optB88-vdW//r2SCAN+rVV10 gives the reaction O-H* + Hf(NMe2)4 → O-Hf(NMe2)3* + HNMe2 (Hf(NMe2)4 = tetrakis(dimethylamido)hafnium) at a full inhibitor layer of (dimethylamino)trimethylsilane (bound by SiMe3(NMe2) + H* → SiC3H9* + C2H7N; 3.4 per nm²) on amorphous InGaZnO4 with 6.9 OH per nm² (1.16 nm² cell) (remark: not checked against measurements; a surface atom is drawn up, over an unknown barrier; one patch of a glass that a learned potential made; the slab has a lower form) a reaction energy (from the separated reactants to the adsorbed products) of 0.65 eV and a reaction energy (from the separated reactants to the separated products) of 0.59 eV.

r2SCAN on r2SCAN+rVV10 geometries gives a Si atom (in C3H9Si; bonded to 3 C, and to O of the surface) of reacted SiHMe3 (split into C3H9Si (on O) and H (on Si)) on SiO₂ (amorphous, dried, strained and exposed Si, free OH: 1.4/nm²) (adsorbate coverage of 0.69 per nm²) (remark: one small patch, and a learned potential made the glass; the surface is metastable, as it has a lower form; other products may be lower) a Bader charge of Si (ground state) of 2.90 e, a Bader charge of Si (with the core hole, counting its charge) of 2.25 e and an adsorbate's gain of Bader electrons with the core hole (which overstates the charge transfer) of 0.20.